Computed values

LAK on r2SCAN geometries predicts that an In atom (bonded to 5 O at 2.05 to 2.20 Å) in amorphous InGaZnO<sub>4</sub> (undefected host, quenched structure no. 3) (remark: such values missed their lab check, which had only other elements; a learned potential made the glass) has a quadrupole coupling constant C_Q of ¹¹⁵In of 166 MHz.